Relaxed structures from a DFT study of the aqueous cleavage of the Y-O bond of Y(OH)2(H2O)-OSi(OH)3 (a cluster model of a silicate of Y) by F⁻; 3 further explicit waters

They can include metastable forms and fragments. Learned potentials proposed many of the starting structures.

The products' complex (1 F, 13 H, 10 O, 1 Si and 1 Y atoms, charge -1, singlet), relaxed in B3LYP-D4 in a continuum of water:
26
pbc="F F F"
O -4.632 0.097 0.029
Si -2.995 0.21 0.169
O -2.56 -0.254 1.676
O -2.671 1.788 -0.1
O -2.3 -0.754 -0.957
Y 1.238 0.697 0.535
O -0.002 -0.413 2.002
O -0.2 2.382 0.371
O 0.259 -0.366 -1.242
F 2.684 1.721 1.745
O 2.783 1.388 -1.253
O 1.368 -2.743 -1.084
O 2.74 -1.254 0.695
H -5.035 -0.776 0.143
H -1.554 -0.352 1.838
H -1.705 2.07 0.088
H 0.273 -1.28 2.329
H -0.126 3.15 0.954
H 3.257 2.229 -1.158
H 0.405 -0.004 -2.128
H -1.299 -0.622 -1.094
H 2.455 1.377 -2.166
H 2.359 -1.94 0.084
H 0.871 -1.87 -1.204
H 3.659 -1.129 0.415
H 0.729 -3.352 -0.686
